First-principles data

Task: estimate the HSE06 on r²SCAN geometries (VASP) result for Sn on Ge's site at the intrinsic stacking fault on (111) in Ge (space group Fd-3m) (charge 0) (remark: not checked against measurements).
Answer: segregation energy (on the site nearest the fault plane, negative if bound) -0.043 eV

Q: What does r²SCAN+rVV10 give for pristine rutile TiO₂(110) after substitution of 2 F for each of 3.5 O/nm² (1.15 nm^2 surface supercell) (remark: sensitive to the slab's thickness)?
A: The highest occupied level of the slab's upper half (relative to vacuum) is -8.62 eV and the lowest unoccupied level of the slab's upper half (relative to vacuum) is -6.20 eV.

Q: What does PBEsol ΔSCF on r²SCAN+rVV10 geometries give for a C atom (bonded to H and 2 C) of gaseous acetylacetone (enol) (Hacac) (free molecule)?
A: The core-level C 1s binding energy (from the vacuum level, calibrated to one measured line) is 290.24 eV and the core-level C 1s binding-energy shift (relative to C bonded to 4 H in gaseous CH4) is -0.60 eV.

Q: What does HSE06-D3(BJ)//r²SCAN+rVV10 give for the reaction GeCl4(g) → GeCl3* + Cl* (dissociative adsorption) at two top atoms that surface each other across a trough (bare Si and bare Si) on Si(110) surface with all other surface sites capped by H (periodic surface cell, 1.25 nm²) (remark: r2SCAN+rVV10 missed its lab check on barriers)?
A: The activation barrier (from the adsorbed state) is 0.09 eV, the transition-state energy (relative to the separated reactants) is -0.43 eV, the reverse barrier is 2.74 eV and the overall barrier (largest rise from any state to a later one) is 0.09 eV.

Q: What does r²SCAN+rVV10//rev-vdW-DF2 give for C36 TaZn2 (space group P63/mmc) (remark: not checked against measurements)?
A: The formation energy is -0.17 eV/atom.

Task: estimate the ωB97X-D3(BJ) result for gaseous Ru(allyl)2 (name: bis(allyl)ruthenium) (remark: a ground state's spin is unsure).
Answer: shortest Ru-C distance (center to ligand) 2.047 Å, longest Ru-C distance (center to ligand) 2.158 Å and allyl-Ru-allyl angle 130 degrees

Q: What does r²SCAN+rVV10 give for HCOOH adsorbed on the clean NiSi(010) surface, indexed in the Pnma setting with b shortest (molecular adsorption, coverage 0.89 nm⁻²) (remark: the thin slab distorts; the surface is metastable, as it has a lower form)?
A: The deformation energy of the surface is 0.28 eV, the deformation energy of the adsorbate is 3.02 eV, the interaction energy of the deformed adsorbate and surface is -5.25 eV, the nonlocal dispersion term of the adsorption energy is -0.27 eV, the zero-point energy change on adsorption is 0.04 eV and the highest harmonic wavenumber of the adsorbate is 3689 cm-1.

Q: What does DD-r²SCAN give for a Hg substitutional in cubic diamond (C) (total magnetic moment 3 μB for q = +1 and 2 μB for q = 0) (remark: the spin is unsure)?
A: The mass-weighted displacement ΔQ between the charge states (+1/0) is 0.91 amu^½ Å and the largest displacement of an atom between the charge states (+1/0) is 0.05 Å.

Task: estimate the HSE06 on r²SCAN+rVV10 geometries result for a polar o-phase (Pca21) HfO₂ (100) film with 6 layers of metal ions and vacuum on both sides (polar axis [001], NH occupying surface O sites at a coverage of 2 per 25 Å² on each face) (remark: not checked against measurements; sensitive to the arrangement of H; the k-mesh can miss a band edge).
Answer: electron affinity (from the bulk band edge, mean of both faces) 0.41 eV

Task: estimate the ωB97M-V//ωB97X-D3(BJ) result for the gas-phase ion-pair formation e⁻ + Si(NHSiMe3) → Si⁻ + NHSiMe3⁺ (rearranged) + e⁻ (remark: not checked against measurements).
Answer: thermochemical threshold energy at 0 K 8.94 eV

Task: estimate the PBEsol + Boltzmann transport with a constant relaxation time result for tetragonal BaRh₂Ge₂ (space group #139) (r2SCAN lattice parameters and atomic positions) (remark: the same calculation in r2SCAN missed its lab check on Hall coefficients for a constant mean free path; the mean Hall coefficient's sign depends on the scattering that is assumed).
Answer: ordinary weak-field Hall coefficient at 295 K (negative if electron-like) (field along a) 10.4 ×10⁻¹⁰ m³/C, ordinary weak-field Hall coefficient at 295 K (negative if electron-like) (field along c) -12.2 ×10⁻¹⁰ m³/C and ordinary weak-field Hall coefficient at 295 K (negative if electron-like) (averaged over directions) 2.87 ×10⁻¹⁰ m³/C

Q: What does harmonic transition-state theory on r²SCAN+rVV10//rev-vdW-DF2 give for the reaction NH* → H* + N* on Si-terminated Mo5Si3(110) (remark: the same calculation in rev-vdW-DF2 missed its lab check on barriers)?
A: The log10 of the forward rate constant in s⁻¹ (200 °C) is -2.6, the log10 of the forward rate constant in s⁻¹ (300 °C) is 0.2, the log10 of the forward rate constant in s⁻¹ (400 °C) is 2.2 and the log10 of the backward rate constant in s⁻¹ (300 °C, per site at unit coverages) is 1.2.

Q: What does GGA-PBEsol give for B diffusing interstitially in bcc Mo (path: the lowest for long-range travel) (remark: this method missed its lab check)?
A: The lowest principal value of the saddle's elastic dipole less the ground state's orientation average (positive if it expands the crystal) is -10.6 eV, the middle principal value of the saddle's elastic dipole less the ground state's orientation average (positive if it expands the crystal) is 6.6 eV and the highest principal value of the saddle's elastic dipole less the ground state's orientation average (positive if it expands the crystal) is 6.6 eV.

Task: estimate the one-shot HSE06 on r²SCAN+rVV10 orbitals and geometries result for a freestanding (110)-oriented tetragonal ZrO₂ (P42/nmc) thin film with a thickness of 6 cation layers (hkl in the 3.6 × 3.6 × 5.2 Å cell setting, 2 H₂O/26 Å² adsorbed on each face) (remark: not checked against measurements; sensitive to the arrangement of H; the k-mesh can miss a band edge).
Answer: ionisation energy (mean of both faces) 6.75 eV, electron affinity (mean of both faces) 0.84 eV and computed band gap (counting any surface states) 5.90 eV

Task: estimate the RPBE//rev-vdW-DF2 result for CCHCHCHCCHC on Ru(10-11) (remark: the same calculation in rev-vdW-DF2 missed its lab check).
Answer: formation energy (against CH4(g) and H2(g)) 7.89 eV

Q: What does transition-state theory on r²SCAN+rVV10 give for the reaction Ru(tmm)(CO)3 → Ru(tmm)(CO)2* + CO* (Ru(tmm)(CO)3 = tricarbonyl(trimethylenemethane)ruthenium) at a full inhibitor layer of 1-octanethiol (bound by OctSH → C8H17S* + ½ H2; 6.1 per nm²), less one molecule per cell, on bare Cu(111) slab (A = 1.48 nm², P = 10 Pa) (remark: not checked against measurements; a higher saddle may lie on the way; an unconfirmed saddle; the inhibitors move aside, over an unknown barrier; with estimated vibrations)?
A: The log10 of the prefactor of the reaction from the adsorbed state in s⁻¹ (250 °C) is 13.0 and the log10 of the rate constant of the reaction from the adsorbed state in s⁻¹ (250 °C) is -15.2.